First-principles data

r²SCAN+rVV10 run on monoclinic (P21/c) HfO2 with La on 3.12% of the cation sites, Y on 3.12% of the cation sites and compensating vacancies on 1.56% of the O sites, stress-free, one quasi-random Hf30LaYO63 cell finished: La effective coordination number = 5.8, average first-shell bond length of La = 2.359 angstrom, Hf effective coordination number = 6.6, average first-shell bond length of Hf = 2.125 angstrom, Y effective coordination number = 6.8, average first-shell bond length of Y = 2.250 angstrom